- Li2CdPd (space group Fm-3m): MACE-MPA-0 (machine-learned potential) cell volume per atom 15 Å^3/atom